Calculated properties

At the RPBE//r²SCAN+rVV10 level, the reaction 1/2 I2(g) → I(surface) on I-covered InP(110) at a coverage of 1.4 I atoms/nm², starting from the clean surface (1.47 nm² cell) (remark: r2SCAN+rVV10 missed its lab check on metals) shows a mean energy change of the reaction on going from zero to this coverage of -0.71 eV. According to r²SCAN+rVV10, the band of the antisymmetric deformation of SiH3 bonded to O (one mode per cell) at the reacting site before the step O-H* + O-SiH3* → (O)2SiH2* + H2 (earlier: SiH3(NiPr2) binds at O-H and loses NiPr2 as HNiPr2) on amorphous InGaZnO4 with 6.9 OH per nm² (1.2 nm² cell) (remark: such values missed their lab check in r2SCAN+rVV10; one small patch, and a learned potential made the glass) has a harmonic vibrational wavenumber ν̃ of 934 cm^-1 and a harmonic freq. (deuterated, H → D) of 678 cm^-1. According to r²SCAN molecular dynamics, the recoil ejection of HfCl from the surface of aminated monoclinic HfO2(001), with 3.8 bridging NH2 and 3.8 bridging OH per nm², then modified (added HCl: 1.9 per nm²) (kick along the outward normal to the group HfCl as a whole with ligands that it shared with its neighbours, which has 6 Hf-O and 1 Cl-Hf bonds to the surface and whose Hf lies 3.18 Å below the highest atom, 1.06 nm² cell at 0 K, one trajectory after a recoil of 25.11 eV) (remark: may be off, as the trajectory didn't conserve energy well) has a potential energy change at 11.8 fs of 2.36 eV, a potential energy change at 22.3 fs of 4.51 eV, a potential energy change at 35.8 fs of 6.57 eV, a potential energy change at 49.3 fs of 8.68 eV, a potential energy change at 64.3 fs of 10.74 eV and a potential energy change at 82.3 fs of 12.01 eV. At the transition-state theory on PBEsol level, a single Pt adatom at an A step (with a square microfacet) of Ru(0001) (remark: the same calculation in r2SCAN+rVV10 missed its lab check on barriers; the prefactor is assumed, and may be tenfold off) shows a step-edge exchange rate per path for adatom descent at 25 °C of 0.083 s⁻¹, a step-edge exchange rate per path for adatom descent at 100 °C of 41 s⁻¹, a step-edge exchange rate per path for adatom descent at 250 °C of 48000 s⁻¹ and a step-edge exchange rate per path for adatom descent at 400 °C of 2.4e+06 s⁻¹. According to PBEsol on HSE06 geometries, a defect pair of Ga incorporated on the In sublattice and C incorporated on the O sublattice in c-indium oxide (charge +3, spin 1/2, on the In site with 6 O at a mean 2.19 Å, about C1 symmetry, nucleus: In with 5 O at 2.08 to 2.29 Å, 6.24 Å from the atom with the most spin) (remark: probably depends on the cell's size) has an e²Qq/h of ¹¹⁵In of 215 MHz and a spin-up minus spin-down electron count in the atom's Voronoi cell of 0.012 electrons. According to HSE06 on r²SCAN geometries, an In atom (with a share of the trapped electrons; neighbours O at 2.16, 2.26, 2.33, 2.40 and 2.42 Å; nearest metal Zn at 2.77 Å; 3.04 Å from the defect) at interstitial H (charge -1; as a hydroxyl; nearest metals Zn at 2.2 Å, In at 2.4 Å, In at 2.6 Å, Zn at 2.7 Å and Zn at 2.8 Å) in amorphous multicomponent oxide with In, Ga and Zn cations in a mole ratio of 2:1:3 (remark: such values missed their lab check, which had only other elements; a learned potential made the glass; it may ionize in a larger cell; metals trap two of the electrons, and in HSE06 such forms are almost never as stable as charge +1) has a ¹¹⁵In C_Q of -289 MHz and an EFG tensor asymmetry of 0.31. According to rev-vdW-DF2//r²SCAN+rVV10, the reaction N-H* + Mg(EtCp)2 → N-Mg(EtCp)* + EtCpH (first ligand exchange) on (0001) face of β-Si3N4 bearing 6.0 NH2 and 6.0 NH per 100 Å² (1.50 nm² cell) (remark: not checked against measurements; includes a rearrangement after desorption) has an energy required to desorb the gaseous product of -0.06 eV. According to r²SCAN, pentatitanium trisilicide (space group P6_3/mcm, hexagonal) (Mn5Si3-type structure, in tension along [0001], other stresses relaxed) (remark: run without spin, though a magnetic state lies lower at the highest stress; past the first instability in r2SCAN) has a length of the most stretched Ti–Ti bond at 25% tensile strain of 3.194 Å and a length of the most stretched Ti–Ti bond at 27.5% tensile strain of 3.258 Å. According to r²SCAN+rVV10, the band of the rock of CH3 bonded to N (the 3rd highest in wavenumber of 3 such; 2 modes per cell) at the reacting site before the step O-Hf(C5H5)(NMe2)(OH)* + H2O → O-Hf(C5H5)(OH)2* + HNMe2 (earlier: HfCp(NMe2)3 binds at O-H and loses NMe2 as HNMe2, then H2O replaces the grafted group's NMe2 with OH, releasing HNMe2) on α-cristobalite SiO2(101) with 4.9 single silanols per nm² (1.6 nm² cell) (remark: such values missed their lab check in r2SCAN+rVV10) has a lowest harmonic normal-mode frequency within the band of 1077 cm^-1 and a harmonic vibrational frequency of the band's highest mode of 1103 cm^-1. At the r²SCAN+rVV10 on rescaled r²SCAN geometries level, Ar trapped at a vacancy of W in tungsten mononitride (space group Pm-3m, cubic) (Ar next to 3 W and 7 N, host N displaced off the lattice sites) (remark: not checked against measurements; the lowest interstitial has a host atom off its site, which may take a high barrier to reach; in the undisturbed crystal it would dissolve less, bind to vacancies much more strongly and perhaps move faster; the small cell strains the interstitial, raising its energy) shows a binding energy of interstitial argon to the vacancy excluding ZPE (positive for attraction) of 5.85 eV and a trapping energy of interstitial argon at the vacancy (positive if trapping is favourable, including r2SCAN zero-point energy) of 5.85 eV. At the r²SCAN molecular dynamics level, one impact of a neutral 75 eV Ar atom on Cl-passivated 2×1 Si(100) surface with each dimer atom capped by a single Cl (incident along the normal, aimed at a point 0.1 Å from the middle of the widest gap between the top atoms, on a line that passes 1.90 Å from Si 1.2 Å below the top and 0.15 Å from Si 2.5 Å below the top, slab at 0 K, depths below the host's highest atom, negative above it) (remark: one trajectory, not a mean) shows a projectile nearest-neighbour distance after 0.7 fs of 3.72 Å, a projectile nearest-neighbour distance after 4.1 fs of 3.28 Å, a projectile nearest-neighbour distance after 7.5 fs of 2.92 Å, a projectile nearest-neighbour distance after 10.9 fs of 2.68 Å, a projectile nearest-neighbour distance after 14.4 fs of 2.60 Å and a projectile nearest-neighbour distance after 17.8 fs of 2.68 Å. At the HSE level, a defect pair of Zn incorporated on the Ga sublattice and As incorporated on the N sublattice in alpha-gallium nitride (charge 0, spin 1/2, about Cs symmetry, nucleus: N with 3 Ga at 1.92 to 1.93 Å and 1 Zn at 1.96 Å, 3.25 Å from the atom with the most spin, mean of 2 alike) shows a p-projected spin magnetization within the atom's PAW sphere of 0.051 electrons. According to DD-PBE0 on HSE06 geometries, W on Si's site in zinc-blende SiGe (space group F-43m) (an ordered alloy, charge 0, spin 1, about Td symmetry, nucleus: W with 4 Ge at 2.48 to 2.49 Å, part of the defect and with the most spin) (remark: transition-metal guests' couplings missed their lab check; the orbital term is left out, and may be large; the isotropic part lacks core polarization) has a b(¹⁸³W) (hyperfine tensor with A∥ = a + 2b) of 0.00 MHz. At the PBEsol on HSE06 geometries level, a Si dangling bond (backed by one Ge, one O and one Si) with Al in place of the Si (charge 0; 0.7 Å into the Si0.75Ge0.25 from the Si0.75Ge0.25/SiO2 interface at the channel's upper face; nearest its centre are Al at 0.0 Å, O at 1.7 Å and Si at 2.4 Å) in a stack of HfO2/SiO2/Si0.75Ge0.25(001) (channel strained to Si) (remark: atoms' shifts narrowly missed their lab check; one small model of the interface; the alloy is an ordered stand-in) shows a defect-induced ΔE_B(Si 2p) (initial state, averaged over 3 atoms 4.0 Å from the defect center, lower of 2 distinct values there) of -0.04 eV and a defect-induced Si 2p XPS binding energy shift in the initial-state approximation for the one atom of the higher-valued of 2 types located 4.0 Å from the center of the defect of 0.11 eV. At the r²SCAN level, a Ga atom (bonded to 4 O; 2.87 Å from the defect) at an O vacancy holding one H (charge -1; as H on metal; the missing O was bonded to 3 Ga; nearest metals Ga at 1.6 Å, Ga at 1.7 Å, Ga at 2.2 Å, Ga at 3.2 Å and Ga at 3.3 Å) in amorphous GaZnO_x (Ga/Zn = 5/1) (remark: such values missed their lab check; a learned potential made the glass; metals trap two of the electrons) shows a gallium-71 quadrupolar coupling C_Q of 22.2 MHz and an EFG tensor asymmetry of 0.40. According to B2GP-PLYP-D3(BJ)//ωB97X-D3(BJ), the gas-phase dissociative ionization e⁻ + AlMe2(NC4H8) → AlMe(NC4H8) + CH3⁺ + 2 e⁻ (ligand: pyrrolidino) (remark: not checked against measurements) has a thermochemical threshold E_th(0 K) of 13.27 eV.